DFT results

## non-crystalline InGaZnO$_4$ formed by cooling at 3 kelvin per picosecond, O atom (bonded to 1 In, 1 Ga and 2 Zn at 1.97 to 2.14 Å), defect-free, melt-quenched sample 1
LAK on r2SCAN geometries results
remark: such values missed their lab check; a learned potential made the glass
electric quadrupole coupling constant C_Q of the O-17 nucleus: -0.97 MHz